First-principles data

Compound & Space group & Theory & Result \\
\hline
Hf3Rh2Pd & No. 65 & DFT-r2SCAN & formation energy from the elements -0.78 eV per atom \\
MnPt5Ga & No. 123 & DFT-r2SCAN & abs. cross section per particle volume (small sphere in water, 400–700 nm) 12 μm²/μm³; abs. cross section per particle volume (small sphere in water, 700–1350 nm) 4.6 μm²/μm³ \\
CaLaTi2O6 & No. 7 & r2SCAN+U & hole effective mass at 14° from the c axis 1.5 m0; hole effective mass mh* at 14° from the (100) normal 3.8 m0; b-axis hole mass mh,b 5.2 m0 \\
ZnAu2O4 & No. 88 & GW (G₀W₀@r2SCAN) & calculated bandgap energy 2.77 eV \\
TiVO4 & No. 31 & r2SCAN+U & effective density of states in the valence band at 300 K 2.5e+20 per cm³; energy separation to the next valence band of the same spin 0.00 eV; magnitude of the VBM offset between spin channels 1.54 eV \\
WFe2Be & No. 225 & DFT-r2SCAN & net magnetic moment μ 0.00 μ_B/atom \\
PrPdSn & No. 62 & DFT-r2SCAN & bulk modulus 88 GPa \\
LaSc2Cu & No. 123 & DFT-r2SCAN & formation energy from the elements -0.06 eV per atom \\
C6H2Cl4InN2S4 & No. 63 & r2SCAN+rVV10 & number of 2p electrons per nitrogen atom in filled states 3.5; VBM-referenced center of mass of the occupied N 2p partial DOS -5.45 eV; number of 1s electrons per hydrogen atom in filled states 0.7; VBM-referenced center of mass of the occupied H 1s partial DOS -7.07 eV; number of 3p electrons per sulfur atom in filled states 3.3; VBM-referenced center of mass of the occupied S 3p partial DOS -5.07 eV \\
Sr2MgGa2 & No. 127 & DFT-r2SCAN & formation energy from the elements -0.32 eV per atom \\
Sr2CaPd2Pt7 & R-3m & DFT-r2SCAN & bulk modulus 146 GPa \\
CsRbPtSe2 & No. 44 & r2SCAN+rVV10 & hole eff. mass (a direction) 0.91 m0; b-axis hole mass mh,b 0.94 m0; mh* along c 2.8 m0 \\
Ta6CoGa2 & P-62m & DFT-r2SCAN & bulk modulus 210 GPa \\
AgAlP2S6 & No. 43 & DFT-r2SCAN & principal component of the electric field gradient at the silver site -2.82 ×10²¹ V/m²; η of the EFG at Ag 0.35; principal component of the electric field gradient at the aluminum site -0.25 ×10²¹ V/m²; η of the EFG at Al 0.19; unsigned quadrupole coupling constant (QCC) of Al 0.877 MHz; highest nuclear quadrupole resonance frequency of aluminum 0.261 MHz \\
RbK3Zn2Pb2 & No. 6 & r2SCAN+SOC & valence-band spin splitting 11 meV; spin-splitting energy ΔE (CB) 11 meV \\
PuPd5Al2 & No. 139 & DFT-r2SCAN & density of states at the Fermi level 0.27 per eV per atom \\
Gd2RuPt & P4/mmm & DFT-r2SCAN & magnetic moment at the Gd site 7.10 μB; magnetic moment at the Ru site -0.55 μB; magnetic moment at the Pt site -0.10 μB \\
Ag6SeSF2 & No. 1 & DFT-r2SCAN & electron density-of-states effective mass 0.44 m0; CB effective density of states at 300 K 7.2e+18 per cm³; energy of the next conduction band above the lowest one 1.72 eV; effective mass of a hole (m*h) 0.86 m0; density-of-states mass md* for holes 1.8 m0; effective density of states in the valence band at 300 K 6.1e+19 per cm³ \\
MnIrP & Pnma & DFT-r2SCAN & plasma frequency ωp 3.21 eV; rms band velocity at the Fermi level 3.65 ×10⁵ m/s; electrical resistivity times electron MFP 19.2 ×10⁻¹⁶ Ω m²; lowest plasma frequency ωp 2.85 eV; plasma frequency along the direction where it is highest 3.42 eV; product of resistivity and electron mean free path along the most favourable axis 16.9 ×10⁻¹⁶ Ω m² \\
Ti2TaV2B6 & Cmmm & DFT-r2SCAN & titanium 3d density of states at the Fermi energy per eV per titanium atom 0.40; tantalum 5d density of states at the Fermi energy per eV per tantalum atom 0.20; vanadium 3d density of states at the Fermi energy per eV per vanadium atom 0.64; boron 2p density of states at the Fermi energy per eV per boron atom 0.038 \\
KMnZrSe3 & No. 63 & DFT-HSE06 & calculated bandgap energy 0.00 eV \\
V5GeSi2 & No. 140 & DFT-r2SCAN & mean Bader charge on vanadium atoms 0.77 e; mean Bader charge on germanium atoms -1.37 e; mean Bader charge on silicon atoms -1.23 e \\
Cs3CaCu2F9 & P-3m1 & DFT-r2SCAN & calculated VBM-to-CBM gap of the insulating spin channel 5.70 eV \\
Ti5Sn & No. 65 & DFT-r2SCAN & smallest titanium–titanium separation d_min 2.84 Å; distance between the nearest titanium and tin atoms 2.86 Å \\